{"formula": "Co2MoTi", "sg": "I4/mmm, #139", "xc": "DFT-r2SCAN", "average DOS within approximately ±0.2 eV of the Fermi level [states/eV per atom]": 1.069, "average vF [10⁵ m/s]": 3.437}
{"formula": "Ge2O8TiZr", "sg": "I-4, #82", "case": "+2.4% biaxial strain in the (001) plane", "xc": "TM", "remark": "doubtful", "conduction-band effective mass [m0]": 7.62}
{"formula": "STa6Te3", "sg": "Amm2, #38", "case": "at 2 GPa", "xc": "vdW-DF", "remark": "doubtful", "average DOS within approximately ±0.2 eV of the Fermi level [states/eV per atom]": 0.608}
{"formula": "FePd3Pt4", "sg": "P4/mmm, #123", "xc": "DFT-HSE06", "average DOS within approximately ±0.2 eV of the Fermi level [states/eV per atom]": 0.637, "electron spin polarization in an energy window around EF [%]": 11.42, "max. atomic spin moment ms [μ_B]": 3.561}
{"formula": "As2C2F12N2Te4", "sg": "P21/c, #14", "case": "at 2 GPa", "xc": "HSE06+D3", "conduction-band effective mass [m0]": 1.86}
{"formula": "SrAgAl3Ga3", "sg": "P4mm", "case": "-1.5% biaxial strain in the (100) plane, other dimensions held", "xc": "optB88-vdW", "average DOS within approximately ±0.2 eV of the Fermi level [states/eV per atom]": 0.234}
{"formula": "RbHg2InTe4", "sg": "I222", "xc": "DFT-HSE06", "theoretical electronic band gap [eV]": 2.1}
{"formula": "AsBa2BiCu2", "sg": "P-6m2, #187", "case": "at 1 GPa", "xc": "SevenNet-l3i5 (machine-learned potential)", "atomic volume [Å³/atom]": 28}
{"formula": "Ag2CaGeS4", "sg": "I-42m, #121", "case": "-1.5% uniaxial strain along [001], other dimensions held", "xc": "DFT-r2SCAN", "theoretical lowest direct bandgap [eV]": 0.942}
{"formula": "AlB2", "sg": "P6/mmm, #191", "xc": "DFT-HSE06", "average DOS within approximately ±0.2 eV of the Fermi level [states/eV per atom]": 0.105}
{"formula": "TiNi3", "sg": "Pmmn", "case": "at 15 GPa", "xc": "MS-PBEl", "remark": "doubtful: the average over energy may be far from the value at the Fermi level itself, and can even change the other way", "average DOS within approximately ±0.2 eV of the Fermi level [states/eV per atom]": 0.432}
{"formula": "GePb4Sn", "sg": "P-3m1, #164", "xc": "DFT-r2SCAN", "atomic volume [Å³/atom]": 37}